With harmonic transition-state theory on optB88-vdW//rev-vdW-DF2, we obtain for the reaction SiHOC(CH3)(CHC(CH3)(O))* → SiOC(CH3)(CHC(CH3)(O))* + H* on Rh(111) (remark: the same calculation in rev-vdW-DF2 missed its lab check on barriers) a log10(kf/s⁻¹) at 200 °C of 10.8, a log10(kf/s⁻¹) at 300 °C of 11.3, a log10(kf/s⁻¹) at 400 °C of 11.6 and a log10 of the reverse reaction rate per site in s⁻¹ at unit coverages and 300 °C of 10.5.
Calculations on CH3C(C)OH* → CH3C(C)O* + H* on Ru/Si-terminated RuSi(110) with the CsCl structure with harmonic transition-state theory on r²SCAN+rVV10//rev-vdW-DF2 (remark: the same calculation in rev-vdW-DF2 missed its lab check on barriers) yield a log10(kf/s⁻¹) at 200 °C of 7.9, a log10(kf/s⁻¹) at 300 °C of 8.9, a log10(kf/s⁻¹) at 400 °C of 9.6 and a log10 of the reverse reaction rate per site in s⁻¹ at unit coverages and 300 °C of 8.7.
With harmonic transition-state theory on RPBE//rev-vdW-DF2, we obtain for the reaction HCOOH* + I* → HCOO* + HI* on Mo(111) a log10(kf/s⁻¹) at 200 °C, per site at unit coverages of -2.8, a log10(kf/s⁻¹) at 300 °C, per site at unit coverages of 0.0, a log10(kf/s⁻¹) at 400 °C, per site at unit coverages of 1.9 and a log10 of the reverse reaction rate per site in s⁻¹ at unit coverages and 300 °C of 10.8.
Calculations on the dissociation of adsorbed CH3CCHC into adsorbed CH2CCHC and H on Ru(10-11) with harmonic transition-state theory on optB88-vdW//rev-vdW-DF2 (remark: the same calculation in rev-vdW-DF2 missed its lab check on barriers) yield a log10(kf/s⁻¹) at 200 °C of 8.6, a log10(kf/s⁻¹) at 300 °C of 9.3, a log10(kf/s⁻¹) at 400 °C of 9.8 and a log10 of the reverse reaction rate per site in s⁻¹ at unit coverages and 300 °C of 7.0.
With harmonic transition-state theory on r²SCAN+rVV10//rev-vdW-DF2, we obtain for the reaction AlH3(N(CH3)3)* → AlH2(N(CH3)3)* + H* on Al-terminated RuAl(100) precovered with 2.5 acac per nm² (1.61 nm² cell, acac: acetylacetonate) (remark: the same calculation in rev-vdW-DF2 missed its lab check on clean surfaces' barriers; may be too fast, as any rise to the separated fragments isn't counted) a log10(kf/s⁻¹) at 200 °C of 3.4, a log10(kf/s⁻¹) at 300 °C of 5.1, a log10(kf/s⁻¹) at 400 °C of 6.3 and a common logarithm of the reaction probability per surface collision from the gas phase at 300 °C, layer blocking not included of 0.0.
Calculations on the surface reaction IrF3_ads → IrF2_ads + F_ads on IrAl(110), Al/Ir termination with harmonic transition-state theory on RPBE//rev-vdW-DF2 (remark: further bonds break past the saddle) yield a log10(kf/s⁻¹) at 200 °C of 9.0, a log10(kf/s⁻¹) at 300 °C of 9.9, a log10(kf/s⁻¹) at 400 °C of 10.5 and a log10 of the reverse reaction rate per site in s⁻¹ at unit coverages and 300 °C of 9.0.
Calculations on the surface reaction Ti(NH)Br4_ads → Ti(NH)Br3_ads + Br_ads on TiN(100), N/Ti termination with harmonic transition-state theory on r²SCAN+rVV10//rev-vdW-DF2 (remark: the same calculation in rev-vdW-DF2 missed its lab check on barriers) yield a log10(kf/s⁻¹) at 200 °C of 8.2, a log10(kf/s⁻¹) at 300 °C of 8.9, a log10(kf/s⁻¹) at 400 °C of 9.4 and a log10 of the reverse reaction rate per site in s⁻¹ at unit coverages and 300 °C of 0.2.
With harmonic transition-state theory on RPBE//rev-vdW-DF2, we obtain for CHCHCCHCH* dissociation into CHCHCCH* and CH* on Cu(111) a log10(kf/s⁻¹) at 200 °C of -8.5, a log10(kf/s⁻¹) at 300 °C of -4.7, a log10(kf/s⁻¹) at 400 °C of -2.0 and a log10 of the reverse reaction rate per site in s⁻¹ at unit coverages and 300 °C of 7.3.